First-principles data

Li3Ag2 in P4/mmm, (001) surface / RPBE / DFT-RPBE adsorption energy Ead of molecularly adsorbed CO -0.85 eV